First-principles data

Calculations on Ta2Ti2SeS (Imma) with r²SCAN+D3(BJ) yield an average distance d_avg from S to the 5 nearest atoms of 2.502 Å.
Calculations on La2SeSCl2 (Pmn21) with r2SCAN meta-GGA yield an average distance d_avg from S to the 5 nearest atoms of 3.129 Å.